Calculated properties

| Compound | Case | Theory | Remark | XPS chemical shift ΔE_b of the O 1s level relative to its mean in the defect-free film [eV] |
|---|---|---|---|---|
| amorphous InGaZnO4 of low density (5.53 g/cm³) | O atom (of a hydroxyl; neighbours Ga at 1.92 Å (which has 5 O), Zn at 2.09 Å (4 O), Zn at 2.13 Å (4 O); H at 0.979 Å; 0.98 Å from the defect) at interstitial H (charge +1; as a hydroxyl; nearest metals Zn at 2.4 Å, Zn at 2.4 Å, Zn at 2.4 Å, Ga at 2.4 Å and In at 2.7 Å) | LAK ΔSCF on r²SCAN geometries | a learned potential made the glass; without the cell's charged background, about 0.2 eV higher per unit of positive charge | 1.87 |